Calculated properties

DFT (LDA) gives antimony (Sb) (Im-3m) a N(E) within ~0.2 eV of E_F of 0.628 states/eV per atom, a mean magnitude of the group velocity on the Fermi surface of 13.98 10⁵ m/s, a shear modulus (VRH average) of 24.05 GPa, a Young's modulus E in the Hill approximation of 64.71 GPa, a second-order elastic constant C11 of 93.08 GPa and a second-order elastic constant C12 of 57.90 GPa. Measurements on Sb (R-3m) find a shear modulus of 19 GPa and a Young's modulus of 77.47 GPa.
DFT (PBEsol) predicts that LiNa2H6 (P-62m) has a N(E) within ~0.2 eV of E_F of 0.256 states/eV per atom.